DFT results

According to PBE, orthorhombic ordered In0.875Ga0.125 (Cmmm) (+1.5% [100] uniaxial strain) has a length of lattice vector a of 6.568 Å, a b-axis lattice constant of 9.827 Å, a c-axis lattice parameter of 6.559 Å, a density of 6.852 g/cm^3, a mean nearest-neighbour (NN) spacing of 3.249 Å and a minimum distance from In to its nearest neighbors of 3.219 Å.

At the PBE level, tetragonal RbKHgO2 (I4mm) (-1.2% [001] uniaxial strain) shows a length of lattice vector a of 4.150 Å, a c-axis lattice parameter of 14.11 Å, a density of 4.879 g/cm^3, a mean nearest-neighbour (NN) spacing of 2.277 Å, a minimum distance from O to its nearest neighbors of 1.997 Å and a d_max from O to its first coordination shell of 1.999 Å.

According to PBE, orthorhombic TiW (Cmmm) (ε_biax = +0.8% in the (010) plane) has a length of lattice vector a of 3.199 Å, a b-axis lattice constant of 4.510 Å, a c-axis lattice parameter of 4.523 Å, a density of 11.79 g/cm^3, a mean nearest-neighbour (NN) spacing of 2.765 Å and a minimum distance from W to its nearest neighbors of 2.765 Å.

According to LDA, trigonal MgCd2Zn3Se6 (P31m) has a length of lattice vector a of 7.021 Å, a c-axis lattice parameter of 6.728 Å, a density of 5.314 g/cm^3 and a mean nearest-neighbour (NN) spacing of 2.455 Å.

According to PBE, rhombohedral ordered InAs0.4Sb0.6 (R3m) (at 2 gigapascals) has a length of lattice vector a of 4.505 Å, a c-axis lattice parameter of 55.05 Å, a density of 5.607 g/cm^3, a mean nearest-neighbour (NN) spacing of 2.728 Å, a minimum distance from Sb to its nearest neighbors of 2.792 Å and a d_max from Sb to its first coordination shell of 2.840 Å.

At the PBE level, paraelectric SnPS3 (ε_biax = +0.75% in the (001) plane) shows a length of lattice vector a of 6.676 Å, a b-axis lattice constant of 7.763 Å, a c-axis lattice parameter of 11.40 Å, a density of 3.338 g/cm^3, a mean nearest-neighbour (NN) spacing of 2.187 Å and a minimum distance from S to its nearest neighbors of 2.030 Å. In the lab, unstrained SnPS3 (monoclinic, first modification) shows a density of 3.54 g/cm³.

According to PBEsol, trigonal W2MoO9 (P-3m1) (-0.8% [0001] uniaxial strain) has a length of lattice vector a of 5.394 Å, a c-axis lattice parameter of 6.532 Å, a density of 6.132 g/cm^3, a mean nearest-neighbour (NN) spacing of 1.897 Å, a minimum distance from W to its nearest neighbors of 1.903 Å and a d_max from W to its first coordination shell of 1.903 Å.

At the PBEsol level, trigonal MgCd2ZnS4 (P3m1) shows a length of lattice vector a of 3.999 Å, a c-axis lattice parameter of 13.16 Å, a density of 4.032 g/cm^3, a mean nearest-neighbour (NN) spacing of 2.420 Å, a minimum distance from Mg to its nearest neighbors of 2.439 Å and a d_max from Mg to its first coordination shell of 2.442 Å.

According to PBEsol, tetragonal BaSrTi2O6 (BST 50/50) (P4/mmm) has a length of lattice vector a of 5.566 Å, a c-axis lattice parameter of 3.931 Å, a density of 5.680 g/cm^3 and a mean nearest-neighbour (NN) spacing of 2.128 Å.

At the PBE+D3(BJ) level, trigonal Te (P3221) (at 1.5 GPa) shows a length of lattice vector a of 4.228 Å, a c-axis lattice parameter of 5.974 Å, a density of 6.875 g/cm^3, a mean nearest-neighbour (NN) spacing of 2.921 Å, a minimum distance from Te to its nearest neighbors of 2.921 Å and a d_max from Te to its first coordination shell of 2.921 Å. Experimentally, Te (hexagonal-rhombohedral, P3121) at ambient pressure has a density of 6.24 g/cm³ (293 K). Experimentally, Te (α (γSe type), P3121) at ambient pressure has a = 4.457, c = 5.926 Å (298 K).

At the r²SCAN level, tetragonal Zr2AsN2 (I4/mmm) (at 2 gigapascals) shows a length of lattice vector a of 3.655 Å, a c-axis lattice parameter of 12.11 Å, a density of 5.862 g/cm^3, a mean nearest-neighbour (NN) spacing of 2.331 Å and an average distance from the Zr site to its 4 nearest neighbors of 2.096 Å.

According to PBE+D3(BJ), tetragonal CuSbSe2 (copper antimony diselenide) (P4mm) has a length of lattice vector a of 4.897 Å, a c-axis lattice parameter of 3.756 Å, a density of 6.326 g/cm^3, a mean nearest-neighbour (NN) spacing of 2.543 Å and a smallest separation between any copper atom and another atom of 2.459 Å.

According to r²SCAN, trigonal PbSiGe2 (P3m1) (-1.5% [0001] uniaxial strain) has a length of lattice vector a of 4.192 Å, a c-axis lattice parameter of 13.66 Å, a density of 6.081 g/cm^3, a mean nearest-neighbour (NN) spacing of 2.490 Å, a minimum distance from Si to its nearest neighbors of 2.372 Å and a d_max from Si to its first coordination shell of 2.673 Å.

According to PBE+U, monoclinic EuNd2Pd5Sn5 (C2/m) has a length of lattice vector a of 17.68 Å, a b-axis lattice constant of 4.630 Å, a c-axis lattice parameter of 14.49 Å and a conventional unit cell angle β of 99.80 deg.

At the PBEsol level, monoclinic Fe5Ni2Pt (Pm) (at 6 gigapascals) shows a length of lattice vector a of 4.416 Å, a b-axis lattice constant of 4.135 Å, a c-axis lattice parameter of 4.957 Å, a density of 10.86 g/cm^3, a mean nearest-neighbour (NN) spacing of 2.416 Å and an average distance from the Fe site to its 12 nearest neighbors of 2.522 Å.

At the PBEsol level, rhombohedral InAlO3 (R3c) (-1% [1-100] uniaxial strain) shows a length of lattice vector a of 5.119 Å, a c-axis lattice parameter of 13.41 Å, a density of 6.172 g/cm^3, a mean nearest-neighbour (NN) spacing of 1.933 Å, a minimum distance from Al to its nearest neighbors of 1.889 Å and a d_max from Al to its first coordination shell of 1.996 Å.

At the PBE level, L12 FePd3 (Pm-3m) shows a length of lattice vector a of 3.888 Å, a density of 10.60 g/cm^3 and a mean nearest-neighbour (NN) spacing of 2.749 Å. In experiments on FePd3 (Pm-3m), a = 3.852 Å (AuCu3 type, 296 K, partially ordered, 12% Pd on Fe sites, neutron powder diffraction).

At the r²SCAN level, rhombohedral AuAg2PdIn (R3m) shows a length of lattice vector a of 3.028 Å, a c-axis lattice parameter of 33.86 Å, a density of 11.75 g/cm^3, a mean nearest-neighbour (NN) spacing of 2.815 Å, a minimum distance from Au to its nearest neighbors of 2.890 Å and a d_max from Au to its first coordination shell of 3.028 Å.

According to PBE+D3(BJ), monoclinic W2Mo2S7Se (Pm) has a length of lattice vector a of 5.483 Å, a b-axis lattice constant of 3.168 Å, a c-axis lattice parameter of 12.20 Å, a density of 6.759 g/cm^3, a mean nearest-neighbour (NN) spacing of 2.411 Å and a conventional unit cell angle β of 90.05 deg.

According to PBE+D3(BJ), hexagonal ordered MoS1.5Te0.5 (P-6m2) (ε_biax = +1% in the (0001) plane) has a length of lattice vector a of 3.259 Å, a c-axis lattice parameter of 24.89 Å, a density of 6.029 g/cm^3, a mean nearest-neighbour (NN) spacing of 2.490 Å, a minimum distance from S to its nearest neighbors of 2.424 Å and a d_max from S to its first coordination shell of 2.426 Å.

At the PBEsol level, orthorhombic TaMoIr3Co3 (Amm2) (ε_biax = -0.75% in the (010) plane) shows a length of lattice vector a of 4.229 Å, a b-axis lattice constant of 5.400 Å, a c-axis lattice parameter of 9.084 Å, a density of 16.50 g/cm^3, a mean nearest-neighbour (NN) spacing of 2.549 Å and a minimum distance from Co to its nearest neighbors of 2.505 Å.

According to PBE, orthorhombic ordered TiSi0.5Ge0.5 (Pmmm) has a length of lattice vector a of 3.667 Å, a b-axis lattice constant of 3.793 Å, a c-axis lattice parameter of 4.444 Å, a density of 5.278 g/cm^3, a mean nearest-neighbour (NN) spacing of 2.638 Å and a minimum distance from Si to its nearest neighbors of 2.638 Å.

At the PBE+D3(BJ) level, trigonal TiMo2NbS8 (P3m1) (ε_biax = +2% in the (0001) plane) shows a length of lattice vector a of 3.286 Å, a c-axis lattice parameter of 23.64 Å, a density of 4.426 g/cm^3, a mean nearest-neighbour (NN) spacing of 2.436 Å, a minimum distance from S to its nearest neighbors of 2.418 Å and a d_max from S to its first coordination shell of 2.466 Å.

At the PBE level, orthorhombic Y2GaSn2As (Amm2) (-2.4% [100] uniaxial strain) shows a length of lattice vector a of 6.019 Å, a b-axis lattice constant of 4.442 Å, a c-axis lattice parameter of 10.74 Å, a density of 6.474 g/cm^3, a mean nearest-neighbour (NN) spacing of 2.962 Å and a minimum distance from Y to its nearest neighbors of 2.928 Å.